Q: What does PBEsol ΔSCF on r2SCAN+rVV10 geometries give for an S atom (in F3S, which has no bond to the surface; bonded to 3 F) of reacted SF6 (split into F3S (with no bond to the surface) and 3 × F (on Ru)) on (2×2)-O/Ru(0001) (0.25 ML, hcp hollow) (areal coverage of 0.99 per square nanometer) (remark: not checked against measurements; other products may be lower; a charge-transfer final state, so the main line may lie higher)?
A: The S 2p3/2 BE shift from S with 6 bonded F neighbors in SF6 vapor (WF of the adsorbate-free surface added) is -6.12 eV.

Task: estimate the r2SCAN ΔSCF on r2SCAN+rVV10 geometries result for an S atom (bonded to C) of intact adsorbed COS on bare Ir(111) (coverage 0.98 per nm²) (remark: not checked against measurements; at best metastable, as a reacted form is lower).
Answer: S 2p3/2 binding energy plus the adsorbate-free surface's work function minus the 2p3/2 binding energy of S bonded to C in gaseous COS -3.24 eV, initial-state component of the S 2p3/2 binding energy shift with respect to S bound to C in gaseous COS, vacuum-referenced by adding the adsorbate-free surface's work function 0.86 eV and S 2p3/2 BE shift due to final-state effects, referenced to S bound to C in COS vapor (WF of the adsorbate-free surface added to the BE) -4.10 eV

Task: estimate the RPBE ΔSCF on r2SCAN+rVV10 geometries result for an S atom (bonded to C, and to Si and Ni of the surface) of intact adsorbed COS on bare NiSi(010), in the setting Pnma, whose b is the shortest axis (coverage 0.89 per nm²) (remark: not checked against measurements; the thin slab distorts; the surface is metastable, as it has a lower form).
Answer: S 2p3/2 binding energy plus the adsorbate-free surface's work function minus the 2p3/2 binding energy of S bonded to C in gaseous COS -3.69 eV

Task: estimate the r2SCAN ΔSCF on r2SCAN+rVV10 geometries result for an S atom (bonded to C, and to Ru and Al of the surface) of intact adsorbed COS on bare RuAl(110) surface (areal coverage of 1.00 per square nanometer) (remark: not checked against measurements; at best metastable, as a reacted form is lower).
Answer: S 2p3/2 binding energy plus the adsorbate-free surface's work function minus the 2p3/2 binding energy of S bonded to C in gaseous COS -4.27 eV, initial-state component of the S 2p3/2 binding energy shift with respect to S bound to C in gaseous COS, vacuum-referenced by adding the adsorbate-free surface's work function -0.06 eV and S 2p3/2 BE shift due to final-state effects, referenced to S bound to C in COS vapor (WF of the adsorbate-free surface added to the BE) -4.21 eV

Q: What does HSE06 ΔSCF on r2SCAN+rVV10 geometries give for an S atom (bonded to H and C, and to Hf of the surface) of intact adsorbed PhSH on non-crystalline HfO2 carrying 6.7 OH per nm² of surface (areal coverage of 0.84 per square nanometer) (remark: not checked against measurements; one small patch, and a learned potential made the glass)?
A: The core-level S 2p3/2 binding-energy shift (relative to S bonded to H and C in gaseous PhSH) is -0.63 eV.

Task: estimate the r2SCAN ΔSCF on r2SCAN+rVV10 geometries result for an S atom (in F3S, which has no bond to the surface; bonded to 3 F) of reacted SF6 (split into F3S (with no bond to the surface) and 3 × F (on Cu)) on bare Cu(111) (coverage 1.14 per nm²) (remark: not checked against measurements; other products may be lower; a charge-transfer final state, so the main line may lie higher).
Answer: S 2p3/2 BE shift from S with 6 bonded F neighbors in SF6 vapor (WF of the adsorbate-free surface added) -6.48 eV and final-state (FS) term of the S 2p3/2 CLS (ref. S bound to 6 F in SF6 gas, adsorbate-free surface WF added) -3.72 eV

Q: What does PBEsol ΔSCF on r2SCAN+rVV10 geometries give for an S atom (in F3S; bonded to 3 F, and to Si of the surface) of reacted SF6 (split into F3S (on Si) and 3 × F (on Ti)) on clean C54-TiSi2(001) (areal coverage of 0.64 per square nanometer) (remark: not checked against measurements; the thin slab distorts; the surface is metastable, as it has a lower form; other products may be lower)?
A: The S 2p3/2 BE shift from S with 6 bonded F neighbors in SF6 vapor (WF of the adsorbate-free surface added) is -9.35 eV.

Q: What does PBEsol ΔSCF on r2SCAN+rVV10 geometries give for an S atom (bonded to 2 Ni and 2 Al of the surface) of reacted SF4 (split into S (on Al and Ni), 2 × F (on Al and Ni) and 2 × F (on Al)) on bare NiAl(110) (coverage 1.08 per nm²) (remark: not checked against measurements; other products may be lower)?
A: The S 2p3/2 BE shift from S with 4 bonded F neighbors in SF4 vapor (WF of the adsorbate-free surface added) is -10.68 eV.

Task: estimate the PBEsol ΔSCF on r2SCAN+rVV10 geometries result for an S atom (in OS; bonded to O, and to Si of the surface) of reacted SOCl2 (split into OS (on Si) and 2 × Cl (on Si)) on clean Si(100)-p(2×2) with buckled dimers (areal coverage of 0.85 per square nanometer) (remark: not checked against measurements; other products may be lower; less sure, as electrons probably drifted into a level that the hole pulls down).
Answer: S 2p3/2 CLS (ref. S bonded to O and 2 Cl in SOCl2 gas) -6.49 eV

Q: What does r2SCAN ΔSCF on r2SCAN+rVV10 geometries give for an S atom (in C2H5S; bonded to C, and to 2 Ga of the surface) of reacted EtSH (split into C2H5S (on Ga) and H (on O)) on bare β-Ga2O3(010) (coverage 0.73 per nm²) (remark: not checked against measurements; the surface is metastable, as it has a lower form; other products may be lower)?
A: The S 2p3/2 XPS chemical shift with respect to gaseous ethanethiol (S bonded to H and C) is -0.54 eV, the initial-state part of the S 2p3/2 shift (relative to S bonded to H and C in gaseous EtSH) is 1.62 eV and the final-state (screening) part of the S 2p3/2 shift (relative to S bonded to H and C in gaseous EtSH) is -2.16 eV.

Q: What does HSE06 ΔSCF on r2SCAN+rVV10 geometries give for an S atom (in a molecule with no bond to the surface; bonded to H and C; accepting an H bond from O, donating an H bond to O) of intact adsorbed PhSH on amorphous SiO2 with 4.1 OH per nm² (coverage 0.69 per nm²) (remark: not checked against measurements; one small patch, and a learned potential made the glass; the surface is metastable, as it has a lower form)?
A: The core-level S 2p3/2 binding-energy shift (relative to S bonded to H and C in gaseous PhSH) is -0.32 eV.

Q: What does PBEsol ΔSCF on r2SCAN+rVV10 geometries give for an S atom (bonded to 4 W of the surface) of reacted H2S (split into S (on W) and 2 × H (on W)) on adsorbate-free W(110) (areal coverage of 0.88 per square nanometer) (remark: not checked against measurements; other products may be lower)?
A: The S 2p3/2 BE shift from S with 2 bonded H neighbors in H2S vapor (WF of the adsorbate-free surface added) is -3.26 eV.

Q: What does r2SCAN ΔSCF on r2SCAN+rVV10 geometries give for an S atom (bonded to C, and to Si of the surface) of intact adsorbed COS on bare CoSi2(111), ending in a Si-Co-Si trilayer (coverage 0.91 per nm²) (remark: not checked against measurements; at best metastable, as a reacted form is lower)?
A: The S 2p3/2 binding energy plus the adsorbate-free surface's work function minus the 2p3/2 binding energy of S bonded to C in gaseous COS is -3.54 eV, the initial-state component of the S 2p3/2 binding energy shift with respect to S bound to C in gaseous COS, vacuum-referenced by adding the adsorbate-free surface's work function is 0.28 eV and the S 2p3/2 BE shift due to final-state effects, referenced to S bound to C in COS vapor (WF of the adsorbate-free surface added to the BE) is -3.82 eV.

Task: estimate the RPBE ΔSCF on r2SCAN+rVV10 geometries result for an S atom (bonded to 4 Mo of the surface) of reacted H2S (split into S (on Mo) and 2 × H (on Mo)) on bare Mo(110) (coverage 0.89 per nm²) (remark: not checked against measurements; other products may be lower).
Answer: S 2p3/2 BE shift from S with 2 bonded H neighbors in H2S vapor (WF of the adsorbate-free surface added) -4.05 eV

Task: estimate the PBEsol ΔSCF on r2SCAN+rVV10 geometries result for an S atom (in CH3O3S; bonded to 3 O and C) of the adsorbed product of the step OH* + MeSO3H → O3SMe* + H2O on hydroxylated (-111) surface of monoclinic ZrO2 with 4.5 bridging OH groups per nm² (areal coverage of 0.75 per square nanometer) (remark: not checked against measurements; the product may have lower forms).
Answer: S 2p3/2 BE shift relative to S coordinated to 3 O and one C in methanesulfonic acid (MSA) vapor -1.35 eV

Task: estimate the r2SCAN ΔSCF on r2SCAN+rVV10 geometries result for an S atom (in a molecule with no bond to the surface; bonded to 2 C) of intact adsorbed thiophene on non-crystalline Al2O3 carrying 7.2 OH per nm² of surface (areal coverage of 0.90 per square nanometer) (remark: not checked against measurements; one small patch, and a learned potential made the glass; the surface is metastable, as it has a lower form; a bond of the surface opens).
Answer: core-level S 2p3/2 binding-energy shift (relative to S bonded to 2 C in gaseous thiophene) -0.70 eV, initial-state part of the S 2p3/2 shift (relative to S bonded to 2 C in gaseous thiophene) 0.17 eV and final-state (screening) part of the S 2p3/2 shift (relative to S bonded to 2 C in gaseous thiophene) -0.87 eV

Task: estimate the RPBE ΔSCF on r2SCAN+rVV10 geometries result for an S atom (bonded to O and 2 Cl, and to Rh of the surface) of intact adsorbed SOCl2 on adsorbate-free Rh(111) (areal coverage of 1.01 per square nanometer) (remark: not checked against measurements; at best metastable, as a reacted form is lower).
Answer: S 2p3/2 XPS chemical shift with respect to S bound to O and 2 Cl in gas-phase SOCl2, aligned to the vacuum level by adding the adsorbate-free surface's work function -3.90 eV

Task: estimate the HSE06 ΔSCF on r2SCAN+rVV10 geometries result for an S atom (in C2H5S; bonded to C, and to 2 Al of the surface) of reacted EtSH (split into C2H5S (on Al) and H (on N)) on bare AlN(10-10) (coverage 1.08 per nm²) (remark: not checked against measurements; other products may be lower).
Answer: S 2p3/2 XPS chemical shift with respect to gaseous ethanethiol (S bonded to H and C) -2.20 eV

Q: What does PBEsol ΔSCF on r2SCAN+rVV10 geometries give for an S atom (in F2S; bonded to 2 F, and to Ta of the surface) of reacted SF6 (split into F2S (on Ta) and 4 × F (on Ta)) on clean cubic TaN(100) in a distorted geometry (areal coverage of 0.65 per square nanometer) (remark: not checked against measurements; the thin slab distorts; the surface is metastable, as it has a lower form; the slab is probably too thin, so it may be 0.4 eV off; other products may be lower)?
A: The S 2p3/2 BE shift from S with 6 bonded F neighbors in SF6 vapor (WF of the adsorbate-free surface added) is -10.73 eV.